DFT results

Compound & Symmetry & Case & Method & Remark & Result \\
\hline
gallium zinc oxide (amorphous, 1 Ga per 5 Zn) & - & O atom (bonded to 4 Zn at 1.92 to 2.15 Å), defect-free, quenched sample 1 & LAK on r²SCAN geometries & such values missed their lab check; a learned potential made the glass & ¹⁷O quadrupolar coupling constant C_Q 2.79 MHz \\
4H-SiC & P63mc & Si on C's site next to a vacancy of C, 4H polytype, charge 0, C1 symmetry & RPBE at r²SCAN's lattice & - & average distance between the defect Si atom and 4 neighboring Si atoms 2.194 Å \\
interstitial C at the IrAl(110)/Ta-terminated WC-type TaN(0001) interface & - & most stable interstitial site, one solute atom per 1.14 nm², matched at 9:16 surface cells, rotated by 5.9°, TaN strained by -0.4% and -4.2% & r2SCAN & not checked against measurements; an idealized interface, with no sites tried inside the TaN & segregation energy relative to an interstitial site in bulk IrAl (negative = favourable) -4.38 eV \\
bare TiN(100) & - & surface Ti atom (bonded to 5 N, and to 2 C of the adsorbate; 0.1 Å below the adsorbate-free surface's top heavy atom; one of 2 alike) beside intact adsorbed pyridine, coverage 0.86 per nm² & PBEsol ΔSCF on r²SCAN+rVV10 geometries & its lab check passed, but had no case like this & XPS chemical shift of Ti 2p3/2 from the substrate component 0.08 eV \\
amorphous Al2O3 between (111)-oriented platinum electrodes & - & interface 1 & HSE06 & one small model of the interface; run without spin; this method failed its lab check & electron barrier height ΦB,n at the electrode/oxide interface 3.08 eV \\
[Ru(C4H4O6)(H2O)4]⁺ cation in water & - & octahedral, doublet, ligand bound by 1 alcohol O and 1 carboxyl O, protonated at alcohol O and carboxyl O; ligand, in any protonation state: L-tartrate & B3LYP-D4/C-PCM with no outer waters & - & bond length from Ru to the ligand's alcohol O 1.917 Å; Ru–O(carboxyl) bond length 2.042 Å; shortest Ru–Ow bond distance 2.062 Å; largest Ru–Ow bond distance 2.138 Å \\
the gas-phase dissociative ionization e⁻ + GeCl3(NCO) → GeCl3 + NCO⁺ + 2 e⁻ & - & - & ωB97M-V//ωB97X-D3(BJ) & not checked against measurements & thermodynamic threshold energy at 0 K 15.52 eV \\
low-density a-InGaZnO4 (ρ = 5.24 g/cm³) & - & O atom (bonded to 1 Ga and 2 Zn; 2.96 Å from the defect) at an O vacancy holding two H (charge +2; as one H on metal and a hydroxyl; the missing O was bonded to 2 Ga and 1 Zn; nearest metals Ga at 1.8 Å, Zn at 2.0 Å, Ga at 2.7 Å, Zn at 3.1 Å and Zn at 3.6 Å) & HSE06 on r²SCAN geometries & such values missed their lab check; a learned potential made the glass; the sign means little, as η is near 1 & ¹⁷O quadrupolar coupling constant C_Q -4.73 MHz \\
adsorbate-free Mo(110) paired with AlN(0001) bearing one NH2 or NH3 on each surface Al atom in a 3:1 ratio & - & initial uptake of MoCl5 after the inhibitor pyridine (100 Pa; a layer with a one-molecule gap in each cell wherever it stays), precursor at 10 Pa & transition-state theory on rev-vdW-DF2//r²SCAN+rVV10 (no better than guessing on published processes) & this method missed its lab check on sticking probabilities; first steps on ideal surfaces, not a film's selectivity; this approach missed its lab check on selectivity; uptake on AlN may be too low; uptake on Mo(110) may be too high & lg of the substrate-to-substrate uptake rate ratio, Mo(110) divided by AlN, T = 250 °C 4.6; lg of the substrate-to-substrate uptake rate ratio, Mo(110) divided by AlN, T = 400 °C 4.5 \\
pair of neutral P and Zr atoms in vacuum & - & lowest electronic state found, relative to the separate atoms & scalar-relativistic CCSD(T) & not checked against measurements & pair potential V(r) at r = 2 Å -3.102 eV \\
the reaction (Cp)* → cyclo[CCHCHCHCH]* + H* on Al/Rh-terminated RhAl(110) & - & - & harmonic transition-state theory on rev-vdW-DF2 & this method missed its lab check on barriers & lg(k_fwd/s⁻¹) at 200 °C 4.0; lg(k_fwd/s⁻¹) at 300 °C 5.6; lg(k_fwd/s⁻¹) at 400 °C 6.7; log₁₀(k_−1/s⁻¹), reverse step, per site with θ = 1 for each reacting adsorbate, T = 300 °C 8.6 \\
I⁻ production by DEA to gas-phase InHI2 with InHI as the neutral fragment & - & - & B2GP-PLYP-D3(BJ)//ωB97X-D3(BJ) & not checked against measurements & thermodynamic threshold energy at 0 K -0.09 eV \\
SiMe3(OH) adsorbed on amorphous SiO2 with 4.1 OH per nm² & - & coverage 0.69 per nm², intact & r²SCAN+rVV10 & one small patch, and a learned potential made the glass; the surface is metastable, as it has a lower form & net charge of the adsorbed species by Bader partitioning 0.04 e; change in vacuum level on adsorption -0.11 eV \\
gas-phase reaction CH3C(CH3)C(CH3)CH3 → dmbd + H2 & - & dmbd: 2,3-dimethylbutadiene & transition-state theory on r²SCAN-D4//PBE0-D3(BJ) with Lindemann falloff & the same calculation in ωB97M-V missed its lab check on main-group rates & log10(k_uni/s⁻¹) at 300 °C, 100 Pa N2 buffer gas -8.8 \\
Si0.5Ge0.5(100)-(2×1) with its dimer atoms each bearing one Cl & - & etch step (*Ge)2GeCl2 → the surface without it + GeCl2(g) (GeCl2 leaving; once the site has reacted with 1 Cl2), at a site where one Ge atom starts bonded to Cl at 2.14, Cl at 2.25, Ge at 2.43, Ge at 2.53 Å, 1.22 nm² cell & RPBE//r²SCAN+rVV10 & not checked against measurements; includes the strain of a crowded layer; one random arrangement of the alloy & ΔE_rxn before desorption of the products -1.12 eV \\
beta-silicon nitride & - & Ge_Si center & r2SCAN & - & Q_Bader(Ge), q = 0 2.22 e; Q_Bader(Ge), q = -2 1.12 e \\
the gas-phase dissociation TiHCl3⁻ → TiCl3 + H⁻ & - & - & ωB97M-V//ωB97X-D3(BJ) & not checked against measurements & ΔE of dissociation at 0 K 3.96 eV \\
the aqueous half-reaction [MoO2(OH)2(H2O)] + H⁺ + e⁻ ⇌ [MoO(OH)3(H2O)] & - & - & r²SCAN-D4/SMD//B3LYP-D4 with no outer waters & the same calculation in ωB97M-V/SMD missed its lab check; the method's mean absolute error on like measurements is 0.26 V & standard electrode potential relative to the standard hydrogen electrode (SHE) -0.28 V \\
layered hexagonal phase of AlN with an indium cation fraction of 8.33%, constrained to stay flat & - & clamped to the wurtzite phase's (0001) plane at -2% biaxial strain, one quasi-random Al44In4N48 cell & r²SCAN+rVV10 & the same calculation in HSE06 missed its lab check & computed band gap (counting any defect levels) 3.63 eV \\
Ag2Sr & No. 74 & r2SCAN structure, axes a < b < c & r²SCAN with spin–orbit coupling & - & vF (Fermi-surface average) 7.81 ×10⁵ m/s \\
β-gallium oxide & - & Mg_i center & DD-RSH-CAM & a further charge may be stable; a lower state may be missing; this method missed its lab check & highest thermodynamically stable charge state 2 e; lowest stable charge state q 0.00 e \\
reaction MoH2Cp2* → MoH2(cyclo[CCHCHCHCH])(Cp)* + H* on Si-terminated Mo5Si3(110) & - & - & r²SCAN+rVV10//rev-vdW-DF2 & the same calculation in rev-vdW-DF2 missed its lab check; the saddle has no imaginary mode on a rigid slab & activation barrier relative to the adsorbed reactant 0.82 eV; apparent activation barrier, referenced to the gas-phase reactant -0.89 eV \\
H⁻ production by DEA to gas-phase CHFI with CFI as the neutral fragment & - & - & CCSD(T)//ωB97X-D3(BJ) & not checked against measurements & thermodynamic threshold energy at 0 K 2.58 eV \\
gaseous tris(acetylacetonato)rhodium (Rh(acac)3) & - & O atom (bonded to C and Rh; one of 6 alike), isolated molecule & RPBE ΔSCF on r²SCAN+rVV10 geometries & its lab check passed, but lacked some of these elements & O 1s core ionization energy (vacuum-level reference, calibrated using one measured peak) 536.68 eV; ΔBE(O 1s) vs. gas-phase H2O (reference O bonded to 2 H) -3.22 eV \\
ScAl(100)-Al (CsCl prototype), flat clean surface & - & primitive surface cell & PBEsol + Boltzmann transport & the same calculation in r2SCAN missed its lab check on pure metals & diffuse scattering fraction 1 - p (0 for specular scattering) 0.030; thickness-normalized surface resistivity contribution, Δρ·t per surface, thick film 1.05 μΩ cm nm; fraction of drift momentum lost in electron scattering, 1 - p, before relaxation (0 if specular) 0.120; (ρ_film − ρ0)·t/2 for a thick film with two identical, totally diffuse surfaces 35.50 μΩ cm nm \\
gaseous InCl2(NMe2) & - & name: dichloro(dimethylamido)indium & CCSD(T)//ωB97X-D3(BJ) & not checked against measurements & IP_vert 8.63 eV; adiabatic ionisation potential (AIP) 8.13 eV; vertical electron affinity 0.44 eV; EA (adiabatic) 1.80 eV; E(neutral) − E(anion) at the anion's equilibrium geometry 2.60 eV \\
gas-phase electron-impact dissociative ionization Mo(CO)(NO) + e⁻ → NO⁺ + Mo(CO) + 2e⁻ & - & - & ωB97M-V//ωB97X-D3(BJ) & not checked against measurements; unsure, as CCSD(T) disagrees; a ground state's spin is unsure & thermodynamic threshold energy at 0 K 11.91 eV \\
gaseous Te2 & - & name: ditellurium & ωB97X-D3(BJ) & - & per-atom Te Hirshfeld charge 0.00 e; Hirshfeld spin population on each Te atom 1 \\
bare Mo(110) surface & - & ordered monolayer of the amine C12H27N (R-NH2 → RNH2*, R = dodecyl), 4.77 molecules per nm², 1 per cell & optB88-vdW on rev-vdW-DF2 geometries & this kind of calculation missed its lab check; such changes were mostly too negative; noisy by about 0.05 eV & coating-induced work function change -2.70 eV \\
Si(100)-(2×1) with 0.5 ML OH and 0.5 ML H (one of each on every dimer, OH all on one side of the row) & - & band of the symmetric Si-O stretch of O bonded to two Si (mixed with the symmetric Si-C stretch of CH3 bonded to Si; motion of the slab's own bonds; one mode per cell) at the reacting site after the step O-H* + SiMe3(NMe2) → O-SiMe3* + HNMe2, 1.2 nm² cell & PBEsol & the product may have lower forms & harmonic wavenumber 537 cm^-1 \\
*Ru(CH2CHCH2) → *Ru + *CH2CHCH2 on Ru(0001) & - & - & r²SCAN+rVV10//rev-vdW-DF2 & the same calculation in rev-vdW-DF2 missed its lab check & activation barrier relative to the adsorbed reactant 0.38 eV \\
gas-phase dissociation Ga(dmae)⁺ → Ga⁺ + dmae & - & dmae: 2-dimethylaminoethoxo & ωB97M-V//ωB97X-D3(BJ) & not checked against measurements & ΔE of dissociation at 0 K 2.72 eV \\